Calculated properties

According to DFT (PBEsol), Zn diffusion along the Σ9 (114)[1-10] symmetric tilt grain boundary in bcc Mo (remark: the same calculation in r2SCAN missed its lab check) has a segregation energy from the Mo lattice interior, most stable bulk site as reference (negative = stable segregation) of -0.66 eV.